Computed values

The B-H pair (interstitial B and interstitial H) in Ru [P63/mmc] (96-site supercell) was studied in RPBE on rescaled r²SCAN geometries (remark: not checked against measurements), where its binding energy of the lowest-energy configuration found (positive = attractive) equals 0.021 eV.

A pair of substitutional Al and Ti atoms on the Mo sublattice of molybdenum [No. 229] (108-site supercell, 2.77 Å apart, on lattice sites 2.73 Å apart, sharing no host neighbours) was studied in RPBE on rescaled r²SCAN geometries (remark: the same calculation in r2SCAN missed its lab check on indium's pairs in Cu and Ag), where its E_bind (> 0 attractive, < 0 repulsive) equals -0.210 eV.

The Mn-Cl pair (Mn on Cu's site and Cl on Cu's site) in Cu [Fm-3m] (108-site supercell) was studied in r2SCAN (remark: this method missed its lab check on indium's pairs in Cu and Ag), where its binding energy of the lowest-energy configuration found (positive = attractive) equals 0.074 eV.